Crystal & Symmetry & System & Functional & Remark & Result \\
\hline
amorphous In-Ga oxide (In:Ga = 2:1) & - & In atom (bonded to 6 O; 3.85 Å from the defect) at an O vacancy holding one H (charge +1; as H on metal; the missing O was bonded to 2 In and 2 Ga; nearest metals Ga at 2.0 Å, In at 2.0 Å, In at 2.2 Å, Ga at 2.5 Å and Ga at 3.7 Å) & HSE06 on r²SCAN geometries & such values missed their lab check, which had only other elements; a learned potential made the glass & ¹¹⁵In quadrupole coupling C_Q (eQV_zz/h) -160 MHz \\
transition state of the gas-phase ligand exchange Mo(N(CH3)2)4 + AlH3 → MoH(N(CH3)2)3 + AlH2(N(CH3)2) & - & step 1 of the 2-step path with 2S+1 = 1 & ωB97X-D3(BJ) & - & Mo-N bond length (bond that breaks during the reaction) 1.93 Å; Mo-N Mayer bond order (bond broken by the reaction) 0.95; Al-H bond length (bond that breaks during the reaction) 1.58 Å; Al-H Mayer bond order (bond broken by the reaction) 0.93; Mo-H bond distance (bond that forms during the reaction) 4.25 Å; Mo-H Mayer bond order (bond formed by the reaction) 0.00 \\
first transition state in the aqueous cleavage of the Si-H bond of Si(OH)3-H by water (helped by NH3) & - & 3 further explicit waters, etchant at 1 mol/L, associative path; at this point: Si-O forms and H transfer & B3LYP-D4/C-PCM & - & length of the Si–H bond to the leaving group 1.484 Å; magnitude of the imaginary vibrational frequency 783 cm⁻¹; length of the forming Si–O bond 1.930 Å; angle between the forming bond and the leaving-group bond 83 deg \\
In-Zn-O in the amorphous phase (In:Zn at. ratio 2:1) & - & O atom (bonded to 4 Zn; 2.75 Å from the defect) at interstitial H (charge +1; as a hydroxyl; nearest metals Zn at 2.4 Å, Zn at 2.5 Å, Zn at 2.5 Å, In at 2.8 Å and Zn at 2.9 Å) & r2SCAN & not checked against measurements; a learned potential made the glass; without the cell's charged background, about 0.2 eV higher per unit of positive charge; with the core hole its sign may differ & initial-state chemical shift of the O 1s binding energy from its mean in the defect-free film 0.62 eV; initial-state contribution to the O 1s binding energy shift, referenced to the same atom with no defect present 0.19 eV \\
Al$_{3}$Ni$_{2}$ & P$\bar{3}$m1, #164 & Br at a vacancy trap on the Al sublattice, symmetry-distinct Al site of lowest energy, 5 Br–Ni and 3 Br–Al contacts, vacancy creation included, Br$_{2}$ gas and elemental Al as reservoirs & r²SCAN+rVV10 on rescaled r²SCAN geometries & not checked against measurements & heat of solution without zero-point correction 3.05 eV; E$_{sol}$ incl. r2SCAN ZPE 3.06 eV \\
alpha-aluminium oxide & R$\bar{3}$c, #167 & Hg$_{\mathrm{Al}}$ center, net magnetization 1 μB (q = +2), 2 μB (q = +1) & r2SCAN & one charge would lose its carrier to a band; this method missed its lab check & double donor level (2+/1+) above E$_{v}$ -0.10 eV; double donor level (2+/1+) below E$_{c}$ 7.25 eV \\
interstitial H near the interface of amorphous HfO2 on monolayer WS2 & - & 0.4 Å into the monolayer WS2 from interface 2, bonded to 1 O at charge +1, bonded to 1 Hf at charge -1 & r²SCAN+rVV10 & one site in one model; one charge is only metastable; the same calculation in HSE06 missed its lab check & E$_{t}$ − E$_{V}$ (+1/0, ML WS$_{2}$) 3.75 eV; E$_{t}$ − E$_{V}$ (+1/-1, ML WS$_{2}$) 2.30 eV \\
4H-carborundum & - & Cl$_{\mathrm{C}}$-B$_{\mathrm{Si}}$, ground-state structure at each charge state q & DD-r²SCAN & not checked against measurements & double donor level (2+/1+) above E$_{v}$ 2.27 eV; pressure derivative of the (+2/+1) level position above the valence-band maximum 5 meV/GPa; pressure coefficient of the (+2/+1) transition level relative to the conduction band, as depth below the CBM -2 meV/GPa \\
diamond cubic elemental silicon & Fd$\bar{3}$m, #227 & Cu$_{\mathrm{i}}$-Ge$_{\mathrm{Si}}$, charge 0, spin 1/2, about C2v symmetry, nucleus: Cu with 9 Si at 2.42 to 2.76 Å and 1 Ge at 2.79 Å, part of the defect and with the most spin & HSE06 & transition-metal guests' couplings missed their lab check; probably depends on the cell's size & ⁶³Cu principal hyperfine coupling constant (smallest in magnitude) 1416 MHz; middle-magnitude principal ⁶³Cu HFCC 1417 MHz; principal copper-63 hyperfine component of greatest magnitude 1418 MHz; core spin-polarization contribution to A$_{iso}$(⁶³Cu) 9.50 MHz \\
niobium(IV) carbide & Fm$\bar{3}$m, #225 & nitrogen hopping between interstitial positions & PBEsol on rescaled r²SCAN geometries & not checked against measurements; the barrier differs much at the rougher settings that chose the path & activation barrier for 3D migration neglecting zero-point vibrational energy 1.07 eV; activation energy for three-dimensional migration including r2SCAN zero-point energy 1.07 eV \\
the gas-phase ligand exchange Sc(MeCp)3 + AlCl3 → Sc(MeCp)2Cl + Al(MeCp)Cl2 & - & - & ωB97X-D3(BJ) & - & r(Sc–Cl) for the bond formed in the first product 2.37 Å; Mayer bond order of the new Sc-Cl bond in the first product 0.97; partial atomic charge (Hirshfeld) on Sc in product 1 0.43 e; d(Al–C) of the new bond in the second product 2.19 Å; Mayer bond order of the new Al-C bond in the second product 2.15; net charge on Al in the second product from Hirshfeld population analysis 0.46 e \\
inward hopping of H at the Ru (10$\bar{1}$1) facet & - & H areal density 1.5 nm⁻², initial state: most stable surface site, final state: most stable subsurface site no deeper than 2.15 Å & r²SCAN+rVV10 on rescaled rev-vdW-DF2 geometries & the same calculation in rev-vdW-DF2 missed its lab check & overall electronic energy barrier (w/o ZPVE) 1.64 eV \\
the reaction SiH4* → SiH3* + H* on Ir(211) precovered with 14.6 F per nm² & - & 1.09 nm² cell & harmonic transition-state theory on RPBE//rev-vdW-DF2 & the layer has a lower arrangement that the search missed; counts from the reactant's rearranged layer; the top may be too high, as its layer is in a higher form than the reactant's; the barrier may be too low, as DFT didn't follow the whole path; any barrier to entering the layer is left out & log10 of the probability of reaction per impinging gas molecule at 300 °C, provided the layer does not block it -18.8 \\
amorphous InGaZnO$_{4}$ with a low mass density of 4.75 g cm⁻³ & - & O atom (neighbours Ga at 1.87 Å (which has 4 O), In at 2.06 Å (3 O), In at 2.18 Å (5 O); 3.45 Å from the defect) at an O vacancy holding one H (charge 0; as H on metal; the missing O was bonded to 2 In and 1 Zn; nearest metals In at 1.6 Å, Zn at 2.4 Å, In at 2.4 Å, Ga at 3.0 Å and In at 3.7 Å) & HSE06 on r²SCAN geometries & a learned potential made the glass; it may ionize in a larger cell; this form is never the stable one in HSE06 & N$_{s}$↑ − N$_{s}$↓ in the atom's PAW sphere 0.006 electrons; spin-up minus spin-down p occupancy of the atom's PAW sphere 0.043 electrons \\
m-hafnium dioxide & - & v$_{\mathrm{O}}$-Ba$_{\mathrm{Hf}}$, charge -1, spin 1/2, on the O site with 3 Hf at a mean 2.08 Å, about C1 symmetry, nucleus: O with 4 Hf at 2.14 to 2.29 Å, 2.14 Å from the atom with the most spin & r²SCAN on HSE06 geometries & in a test radical the isotropic part was over 25% off the all-electron value & a$_{iso}$(¹⁷O) -26.3 MHz; anisotropic ¹⁷O hyperfine coupling constant b (A∥ = a + 2b) -2.34 MHz \\
substitutional carbon (C_O) with additional hydrogen near the a-HfO$_{2}$/a-InGaZn$_{4}$O$_{7}$ heterointerface & - & at a depth of 0.2 Å in amorphous HfO$_{2}$ from interface 1 & HSE06 & one site in one model; includes a wider rearrangement of the stack; the passivant doesn't stay bonded at the defect; not checked against measurements & E$_{b}$ (positive if bound) vs. interstitial H 5.8 Å into amorphous InGaZn$_{4}$O$_{7}$, E$_{F}$ at the conduction band minimum of amorphous InGaZn$_{4}$O$_{7}$ 0.11 eV \\